At the GAM level, tantalum gallium phosphide (Ta₈GaP₃) in No. 89 shows an electronic density of states near the Fermi level (within about 0.4 eV) of 0.528 states/eV per atom.

At the MACE-MPA-0+D3(BJ) (machine-learned potential) level, scandium silver hafnium selenide (ScAgHfSe₄) in No. 74 shows a ΔE_f of -1.21 eV/atom.

At the DFT-HSE06 level, strontium chromium nickel fluoride (SrCr₂NiF₈) in No. 65 shows a magnetic moment of 0.83 μB/atom.

According to optB88-vdW, intermetallic NbW₂Al in No. 139 has an electronic density of states near the Fermi level (within about 0.4 eV) of 0.889 states/eV per atom.